Computed values

With ωB97M-V/SMD//B3LYP-D4 with no outer waters, we obtain for the aqueous conversion of [Ni(NO3)2(H2O)4] (octahedral, triplet, ligand bound by 2 O) to [Ni(NO3)2(H2O)3] (octahedral, triplet, ligand bound by 3 O) (balanced by liquid water; ligand, in any protonation state: nitrate) (remark: not checked against measurements) a Gibbs energy change under standard-state conditions at 25 °C of 3.8 kJ mol⁻¹.